Computed values

crystal  symmetry  functional  E − E(Pmc21 ordering) [meV atom⁻¹]
In₂AsSb  Pmn2₁, orthorhombic  MACE-MPA-0 (machine-learned potential)  5.805